{"formula": "bare C54-TiSi2(001) versus methylated amorphous SiO2 (a model of SiOCH), with 2.8 Si-CH3 and 1.4 OH per nm²", "case": "initial uptake of tricarbonyl(2,3-dimethylbutadiene)ruthenium with no inhibitor, precursor at 10 Pa", "xc": "transition-state theory on r2SCAN+rVV10 (no better than guessing on published processes)", "remark": "this method missed its lab check on sticking probabilities; first steps on ideal surfaces, not a film's selectivity; one patch of a glass that a learned potential made; the limits are for a further step that takes 1 s or no time; the slab has a lower form; the slab may have a lower form; this approach missed its lab check on selectivity; uptake on SiOCH may be too low; uptake on TiSi2(001) may be too high", "lower limit of log10 of the uptake rate on TiSi2(001) over that on SiOCH (250 °C)": 12.0, "lower limit of log10 of the uptake rate on TiSi2(001) over that on SiOCH (350 °C)": 11.1, "upper limit of log10 of the uptake rate on TiSi2(001) over that on SiOCH (250 °C)": 13.6, "upper limit of log10 of the uptake rate on TiSi2(001) over that on SiOCH (350 °C)": 13.7}